Calculated properties

At the DFT-r2SCAN level, the (010) surface of CaAl2O4 (space group P21/m) (5.7 Å film) shows an IP of 5.57 eV.
At the PBEsol+SOC level, the (100) surface of Ni5O8 (space group C2/m) (4.5 Å film) (remark: not the ground state) shows an IP of 5.60 eV.
At the DFT-HSE06 level, a (10-10) slab of hexagonal Na3Ba3As2Bi (space group No. 189) (film thickness 21.2 Å) shows an IP of 2.33 eV.
At the DFT (LDA) level, a (1 0 0) slab of tetragonal Hg5S2Te3 (space group No. 119) (film thickness 8.9 Å) (remark: doubtful: the cells may differ in a second way, such as a distortion that only some of them made, so their differences needn't come from the stated change) shows an IP of 5.26 eV.
According to DFT (LDA), an atomically thin sheet of monoclinic AlB3N2P2 (space group No. 8) (1-layer slab) (remark: doubtful) has an IP of 5.56 eV.
At the HSE12s level, an atomically thin sheet of monoclinic W2Mo3S4Se6 (space group No. 8) (2 layers thick) (remark: doubtful) shows an IP of 5.58 eV.
According to DFT-PBEsol, the (010) surface of brookite TiO2 (space group Pbca) (13.8 Å film) has an IP of 7.78 eV. Experiment gives TiO2 (anatase, I41/amd) an ionisation energy of 7.3 eV (valence band maximum relative to vacuum).
At the DFT-r2SCAN level, the (10-10) surface of RbLi2SbBr6 (space group R-3) (7.9 Å film) shows an IP of 6.49 eV.
According to HSEsol, a (11-20) slab of rhombohedral Ti2Ru3Sb2 (space group No. 160) (film thickness 10.9 Å) has an IP of 4.25 eV.
At the DFT-r2SCAN level, a (1 0 0) slab of orthorhombic In2GaAs3 (space group No. 36) (film thickness 4.1 Å) shows an IP of 5.56 eV.
At the r2SCAN+rVV10 level, an atomically thin sheet of monoclinic SnInS2Br (space group No. 11) (1-layer slab) shows an IP of 6.42 eV.
According to DFT-HSE06, a V_S^× center (next to 1 Pt and 2 Sn) in a sheet of Sn2PtS6 (supercell size: 27 atoms) (remark: doubtful) has an IP of 6.29 eV.
According to HISS+SOC, a (1 1 0) slab of double perovskite barium calcium tungstate (space group No. 225) (film thickness 11.8 Å) has an IP of 6.59 eV.
According to DFT-PBEsol, a (11-20) slab of rhombohedral Pb2CdSn2S5 (space group No. 166) (film thickness 8.1 Å) has an IP of 4.54 eV.
At the DFT (LDA) level, the (10-10) surface of Li3LaAs2 (space group P-3m1) (18.7 Å film) shows an IP of 4.17 eV.
At the DFT (LDA) level, a (1 1 0) slab of tetragonal B2CS (space group No. 122) (film thickness 7.3 Å) shows an IP of 5.27 eV.
According to DFT-r2SCAN, a (1 1 0) slab of orthorhombic NaCNS (space group No. 62) (film thickness 9.6 Å) has an IP of 5.42 eV.
At the DFT (LDA) level, a (11-20) slab of rhombohedral Sc2In3N5 (space group No. 160) (film thickness 3.5 Å) shows an IP of 4.76 eV.
According to DFT-r2SCAN, a (0 1 0) slab of monoclinic Bi3SbSe6 (space group No. 11) (film thickness 4.1 Å) has an IP of 5.41 eV.
At the rSCAN level, a V_Sn^× center (next to 4 S and 2 Se) in a sheet of SnSSe (supercell size: 24 atoms) shows an IP of 6.00 eV.
At the HSE12s level, a sheet of BiSb2GaTe6 (space group P1) (1 layer) (remark: doubtful: this k-mesh is coarse for a metal) shows an IP of 5.54 eV.
At the DFT-r2SCAN level, a (1 0 0) slab of tetragonal RbMgAgTe2 (space group No. 119) (film thickness 9.0 Å) shows an IP of 4.41 eV.
According to DFT (LDA), an atomically thin sheet of orthorhombic bismuth telluride (space group No. 62) (2 layers thick) has an IP of 5.25 eV. Experimentally, Bi2Te3 (R-3m) has an ionisation energy of 5.3 eV (photoemission threshold).
At the HISS level, an atomically thin sheet of monoclinic LiCrBr4 (space group No. 10) (1-layer slab) shows an IP of 7.84 eV.
At the DFT-HSE06 level, the (010) surface of InGa2BAs4 (space group Cm) (5.9 Å film) shows an IP of 5.40 eV.
According to HSEsol, a (0 0 1) slab of orthorhombic Na3Ca2TaO6 (space group No. 70) (film thickness 9.8 Å) has an IP of 4.68 eV.
At the HSE06+D3(BJ) level, an atomically thin sheet of monoclinic tin sesquioxide (space group No. 12) (1-layer slab) shows an IP of 5.88 eV.
At the HSE06@PBE level, a (1 0 0) slab of orthorhombic InAlPAs (space group No. 31) (film thickness 6.1 Å) shows an IP of 5.80 eV.
According to DFT-HSE06, a (1 1 0) slab of tetragonal zinc cyanamide (space group No. 122) (film thickness 9.3 Å) has an IP of 6.94 eV.
At the DFT-HSE06 level, a (0 1 0) slab of orthorhombic In2AlP3 (space group No. 36) (film thickness 10.5 Å) shows an IP of 5.52 eV.
According to HISS, a (0 1 0) slab of orthorhombic K2CdO2 (space group No. 60) (film thickness 12.3 Å) has an IP of 4.55 eV.
According to DFT-r2SCAN, a (0 0 1) slab of orthorhombic TlTaSe3 (space group No. 62) (film thickness 22.1 Å) has an IP of 5.32 eV.